Crystal & Symmetry & Theory & Volume [Å³ per atom] \\
\hline
CaSi$_{10}$N$_{14}$ & P3m1, #156 & r²SCAN & 10 \\